Calculated properties

Within r²SCAN+rVV10, a neutral vacancy on the tellurium sublattice (site 2 of 9) in a sheet of InBi3Sb2Te9 (30-atom cell) (remark: doubtful) is found to have an electron affinity of 4.58 eV. An iron substitutional on tantalum in TaLaBa2O6 (space group R-3, No. 148) (1 in 4) was studied in RS-DDH, where its computed widest DOS gap near the Fermi level EF equals 2.944 eV, its computed occupied-unoccupied gap equals 2.944 eV, its net magnetic moment of the simulation cell (spin only) equals 3 Bohr magnetons and its largest local spin magnetic moment μ_spin equals 2.910 Bohr magnetons. Ga substituting for Co in Mn2CoAl (space group F-43m) (1 in 8) was studied in r²SCAN (remark: doubtful: the run may have ended in a false, metastable or unconverged electronic or spin state), where its net magnetic moment of the simulation cell (spin only) equals 68 Bohr magnetons and its largest local spin magnetic moment μ_spin equals 3.847 Bohr magnetons. MoHfAs (space group P31m, No. 157) was studied in HSE, where its DOS near EF (about ±0.4 eV) equals 0.298 states/eV per atom. Within GGA-PBEsol, a niobium substitutional on tin (site 2 of 3) in Sn3GeS3Se5 (space group P3m1, No. 156) (1 in 12) (remark: doubtful: it includes the strain energy of another functional's geometry) is found to have an energy of substitution of -1.56 eV. The (11-20) surface of AlBiS2 (space group R-3m) (10.5 Å film) was studied in rev-vdW-DF2, where its electron affinity equals 4.63 eV. Neutral antisite germanium on the iridium sublattice (site 1 of 3) in ZnIr4La2Ge3 (space group P-4m2, No. 115) (30-atom cell) was studied in r²SCAN, where its DOS near EF (about ±0.4 eV) equals 0.534 states/eV per atom. the ordered LaP0.5As0.5(110) surface (space group P4/mmm, No. 123) (12.1 Å film) was studied in GGA-PBEsol, where its surface energy equals 0.66 J/m2. Zr4Hf2S3 (space group P-1, No. 2) was studied in HSE, where its DOS near EF (about ±0.4 eV) equals 0.282 states/eV per atom and its alloy formation enthalpy from the P-3m1 parent compounds Zr2S and Hf2S equals 0.422 meV per atom. A neutral vacancy on the ruthenium sublattice (next to 4 Rh and 8 Ru) in PtRhRu2 (space group P4mm, No. 99) (32-atom cell, from the pure elements) was studied in SG4 (remark: doubtful: it includes the strain energy of another functional's geometry), where its formation energy equals 3.18 eV. An atomically thin sheet of Mo2W3S5Se5 (space group Cm, No. 8) (2 layers) was studied in r²SCAN+D3(BJ) (remark: doubtful), where its ionization energy equals 5.22 eV. Within r²SCAN, Cl substituting for S (site 1 of 2) in Cu2CdSiS3Se (space group Cm) (1 in 12) is found to have an a-axis length of 7.837 Å, a cell parameter along the b axis of 8.075 Å, a c of 6.442 Å, a mean distance between the dopant and its 4 nearest neighbours of 2.858 Å and a ΔV_atom/V_atom of 2.687 %.